DFT results

## aqueous conversion of [Cu(NO2)(H2O)5]⁺ (octahedral, doublet, ligand bound by 1 N) to [Cu(NO2)(H2O)4]⁺ (square pyramidal, doublet, ligand bound by 1 N), balanced by liquid water; ligand, in any protonation state: nitrite
LC-ωPBE-D3(BJ)/SMD//B3LYP-D4 with no outer waters results
remark: not checked against measurements
Gibbs energy change under standard-state conditions at 25 °C: -5.9 kJ mol⁻¹

## the aqueous conversion of [Cu(C2H6O7P2)(H2O)]⁻ (distorted T-shaped, singlet, ligand bound by 2 phosphoryl O, protonated at alcohol O and phosphoryl O ×2) to [Cu(C2H6O7P2)(H2O)2]⁻ (tetrahedral, singlet, ligand bound by 2 phosphoryl O, protonated at alcohol O and phosphoryl O ×2), balanced by liquid water; ligand, in any protonation state: 1-hydroxyethane-1,1-diphosphonate
PBE0-D3(BJ)/SMD//B3LYP-D4 with no outer waters results
remark: not checked against measurements
Gibbs energy change under standard-state conditions at 25 °C: 6.6 kJ mol⁻¹

## aqueous conversion of [Ni(C2O4)2(H2O)2]²⁻ (octahedral, triplet, ligand bound by 4 carboxyl O) to [Ni(C2O4)2]²⁻ (square planar, singlet, ligand bound by 4 carboxyl O), balanced by liquid water; ligand, in any protonation state: oxalate
ωB97M-V/SMD//B3LYP-D4 with no outer waters results
remark: not checked against measurements
Gibbs energy change under standard-state conditions at 25 °C: 68.5 kJ mol⁻¹

## aqueous conversion of [Ni(C2H7NO)2(H2O)2]²⁺ (octahedral, triplet, ligand bound by 2 alcohol OH and 2 amine N, protonated at coordinated alcohol O ×2) to [Ni(C2H7NO)2(H2O)3]²⁺ (octahedral, triplet, ligand bound by 1 alcohol OH and 2 amine N, protonated at alcohol O and coordinated alcohol O), balanced by liquid water; ligand, in any protonation state: ethanolamine
ωB97M-V/SMD//B3LYP-D4 with no outer waters results
remark: not checked against measurements
Gibbs energy change under standard-state conditions at 25 °C: 16.6 kJ mol⁻¹

## aqueous conversion of [In(C4H13N3)(H2O)3]³⁺ (distorted octahedral, singlet, ligand bound by 3 amine N) to [In(C4H14N3)(OH)(H2O)3]³⁺ (octahedral, singlet, ligand bound by 2 amine N, protonated at amine N), balanced by liquid water; ligand, in any protonation state: diethylenetriamine
r2SCAN-D4/SMD//B3LYP-D4 with no outer waters results
remark: not checked against measurements
Gibbs energy change under standard-state conditions at 25 °C: -2.6 kJ mol⁻¹

## aqueous conversion of [Ni(NH2O)(H2O)5]⁺ (octahedral, triplet, ligand bound by 1 amine N) to [Ni(NH2OH)(OH)(H2O)4]⁺ (octahedral, triplet, ligand bound by 1 O on N, protonated at amine N), balanced by liquid water; ligand, in any protonation state: hydroxylamine
ωB97M-V/SMD//B3LYP-D4 with no outer waters results
remark: not checked against measurements
Gibbs energy change under standard-state conditions at 25 °C: -6.1 kJ mol⁻¹

## aqueous conversion of [Ru(C2H6O2)(H2O)4]³⁺ (octahedral, doublet, ligand bound by 2 alcohol OH, protonated at coordinated alcohol O ×2) to [Ru(C2H6O2)(H2O)5]³⁺ (octahedral, doublet, ligand bound by 1 alcohol OH, protonated at alcohol O and coordinated alcohol O), balanced by liquid water; ligand, in any protonation state: ethylene glycol
PBE0-D3(BJ)/SMD//B3LYP-D4 with no outer waters results
remark: not checked against measurements
Gibbs energy change under standard-state conditions at 25 °C: -2.6 kJ mol⁻¹

## aqueous conversion of [Ti(C3H4O3)(OH)2(H2O)2] (distorted octahedral, singlet, ligand bound by 1 alcohol O and 1 carboxyl O) to [Ti(C3H5O3)(OH)3] (trigonal bipyramidal, singlet, ligand bound by 1 alcohol OH and 1 carboxyl O, protonated at coordinated alcohol O), balanced by liquid water; ligand, in any protonation state: L-lactate
ωB97M-V/SMD//B3LYP-D4 with no outer waters results
remark: not checked against measurements
Gibbs energy change under standard-state conditions at 25 °C: 9.5 kJ mol⁻¹

## the aqueous conversion of [MoO2(OH)2(H2O)] (distorted trigonal bipyramidal, singlet) to [MoO2(OH)2(H2O)2] (octahedral, singlet), balanced by liquid water
ωB97M-V/SMD//B3LYP-D4 with no outer waters results
remark: not checked against measurements
Gibbs energy change under standard-state conditions at 25 °C: 10.7 kJ mol⁻¹

## aqueous conversion of [Cu(C3H6NO2)(H2O)4]⁺ (octahedral, doublet, ligand bound by 1 amine N and 1 carboxyl O) to [Cu(C3H6NO2)(H2O)2]⁺ (square planar, doublet, ligand bound by 1 amine N and 1 carboxyl O), balanced by liquid water; ligand, in any protonation state: L-alaninate
r2SCAN-D4/SMD//B3LYP-D4 with no outer waters results
remark: not checked against measurements
Gibbs energy change under standard-state conditions at 25 °C: 7.7 kJ mol⁻¹

## aqueous-phase transformation of octahedral [SiF5(H2O)]⁻ (S = 0) into trigonal bipyramidal [SiF5]⁻ (S = 0), stoichiometry completed with H₂O(l)
LC-ωPBE-D3(BJ)/SMD//B3LYP-D4 with no outer waters results
remark: not checked against measurements
Gibbs energy change under standard-state conditions at 25 °C: -9.9 kJ mol⁻¹

## the aqueous conversion of [Ce(HO2)3(H2O)3] (roughly tricapped trigonal prismatic, doublet, ligand bound by 3 O and 3 OH, protonated at coordinated O ×3) to [Ce(HO2)3(H2O)2] (dodecahedral, doublet, ligand bound by 3 O and 3 OH, protonated at coordinated O ×3), balanced by liquid water; ligand, in any protonation state: peroxide
r2SCAN-D4/SMD//B3LYP-D4 with no outer waters results
remark: not checked against measurements; Ce's f orbital was held fixed, which can move it by several kJ/mol
Gibbs energy change under standard-state conditions at 25 °C: 0.1 kJ mol⁻¹